Simulation summary

* Cs₂NaSbSe₄ (I4̄2m): vdW-DF3-opt1 (remark: without LO-TO splitting) highest optical phonon frequency at Γ 237 cm-1
* Mn2Al (I4/mcm): mBEEF (remark: not the ground state; doubtful) average DOS within approximately ±0.2 eV of the Fermi level 1.143 states/eV per atom
* Sc2PN (P4/mmm), at 1.5 GPa: DFT-r2SCAN length of lattice vector a 3.483 angstrom, unit cell dimension c 4.971 angstrom, calculated density 3.715 g/cm³, mean NN distance 2.463 angstrom, shortest N–X distance (X in the first shell) 2.463 angstrom, maximum distance from N to its first-shell neighbors 2.485 angstrom
* AgGa (P6̄m2): DFT-r2SCAN (remark: doubtful) mean NN distance 2.805 angstrom, unit cell dimension c 4.438 angstrom
* LiNaMoO4 (I-4): r2SCAN+D3(BJ) theoretical smallest direct gap 5.101 eV
* MgPt₂In (P4/mmm): PET-MAD-S 1.6 (machine-learned potential) C11 130.1 GPa, C12 139.6 GPa, C13 100.7 GPa, C33 213.9 GPa, C44 64.35 GPa
* MnAg₈ (I4/mmm): DFT-PBEsol (remark: not the ground state) net magnetization 0.49 μB/atom
* ordered Na₀.₅Li₀.₅SnCl₃ (R3): DFT-r2SCAN V/N 28.0 A^3/atom